[r²SCAN+D3(BJ)] Nb2W2S3Se5 (Pm): unit-cell parameter a = 5.780 Å, cell length b = 3.335 Å, lattice constant c = 12.68 Å
[r2SCAN meta-GGA] PdIn₆ (P4/mmm, No. 123), Sn-on-In substitution (site 1 of 3), substituted fraction x = 1/24: unit-cell parameter a = 4.504 Å, lattice constant c = 8.469 Å, doped-site bond distance d_avg, averaged over the 12 nearest neighbours = 3.352 Å, ΔV/V (per-atom volumes) = 0.050 %
[r2SCAN meta-GGA] Ti₂Pt₂Pd (P4/mbm, No. 127): unit-cell parameter a = 7.351 Å, lattice constant c = 2.957 Å
[r2SCAN meta-GGA] Na2ThAs2 (P-3m1): unit-cell parameter a = 4.490 Å, lattice constant c = 7.558 Å
[r2SCAN meta-GGA] PtSe (P4₂/m, No. 84): unit-cell parameter a = 6.763 Å, lattice constant c = 6.949 Å, crystallographic density Dx = 11.46 g cm⁻³, mean distance to the closest neighbouring atom = 2.442 Å, shortest interatomic distance = 2.433 Å
[DFT (PBEsol)] Cr4BiSe8 (R-3m): unit-cell parameter a = 7.148 Å, lattice constant c = 20.48 Å
[DFT (PBEsol)] FeCoZn, (110)-oriented slab, ca. 10 Å thick: unit-cell parameter a = 4.043 Å, cell length b = 8.443 Å, mean distance to the closest neighbouring atom = 2.361 Å, height difference Δz between the highest and lowest atoms = 8.425 Å
[DFT (PBEsol)] Ti2Ir2Co2ZnGa (P-4m2), Sc substituting for Ti (site 2 of 2), 1 in 8: unit-cell parameter a = 4.213 Å, lattice constant c = 5.928 Å, doped-site bond distance d_avg, averaged over the 8 nearest neighbours = 2.626 Å, ΔV/V (per-atom volumes) = 0.654 %
[r2SCAN meta-GGA] WMo2Pt (Amm2), Nb substituting for Mo (site 2 of 3), 1 in 16: unit-cell parameter a = 3.992 Å, cell length b = 7.881 Å, lattice constant c = 7.924 Å, doped-site bond distance d_avg, averaged over the 12 nearest neighbours = 2.840 Å, ΔV/V (per-atom volumes) = 0.482 %
[r2SCAN meta-GGA] Zr₅Co₂Ga (I4/mcm, No. 140), Zn-on-Ga substitution, substituted fraction x = 1/4: unit-cell parameter a = 7.194 Å, lattice constant c = 11.60 Å, doped-site bond distance d_avg, averaged over the 10 nearest neighbours = 2.974 Å, ΔV/V (per-atom volumes) = -0.168 %
[DFT (PBEsol)] L12 Ni₃Fe (Pm3̄m, No. 221), Cd-on-Ni substitution, substituted fraction x = 1/24: unit-cell parameter a = 3.516 Å, doped-site bond distance d_avg, averaged over the 12 nearest neighbours = 2.567 Å, ΔV/V (per-atom volumes) = 2.465 %
[r2SCAN meta-GGA] CdZn5O6 (Cm), N substituting for O (site 5 of 6), 16.7% N: unit-cell parameter a = 17.17 Å, cell length b = 3.221 Å, lattice constant c = 5.709 Å, doped-site bond distance d_avg, averaged over the 4 nearest neighbours = 1.946 Å, ΔV/V (per-atom volumes) = -0.261 %
[DFT (PBEsol)] MnFe3Se4 (P-42m), P substituting for Se, 1 in 16: unit-cell parameter a = 5.306 Å, lattice constant c = 5.253 Å, doped-site bond distance d_avg, averaged over the 4 nearest neighbours = 2.176 Å, ΔV/V (per-atom volumes) = -1.698 %
[r2SCAN meta-GGA] Ga₆N₃P₂As (C222, No. 21), Hg-on-Ga substitution (site 2 of 2), dopant: Hg, 16.7%: unit-cell parameter a = 5.143 Å, cell length b = 14.97 Å, lattice constant c = 5.094 Å, doped-site bond distance d_avg, averaged over the 2 nearest neighbours = 2.304 Å, ΔV/V (per-atom volumes) = 4.725 %
[HSE06 hybrid DFT] Ba₂SrCaSe₄ (P2/m, No. 10), As-on-Se substitution (next to 3 Ba, 2 Ca and 1 Sr), substituted fraction x = 1/24: unit-cell parameter a = 7.826 Å, cell length b = 4.514 Å, lattice constant c = 7.796 Å, doped-site bond distance d_avg, averaged over the 6 nearest neighbours = 3.226 Å, ΔV/V (per-atom volumes) = 0.230 %
[r²SCAN+D3(BJ)] HfSnS₂Se₂ (C2/m, No. 12), Sb-on-Sn substitution (next to 4 S and 2 Se), substituted fraction x = 1/4: unit-cell parameter a = 25.18 Å, cell length b = 3.733 Å, lattice constant c = 6.436 Å, doped-site bond distance d_avg, averaged over the 6 nearest neighbours = 2.674 Å, ΔV/V (per-atom volumes) = 0.605 %